Calculated properties

We ran r2SCAN meta-GGA on ordered Hf0.5Ti0.5N (Fd-3m, cubic) and found that its cell volume per atom is 10.6 Å3/atom.
When Lu5Zr2TiN8 (C2/m, monoclinic) is calculated with DFT (PBEsol), the K_0 is 219 GPa.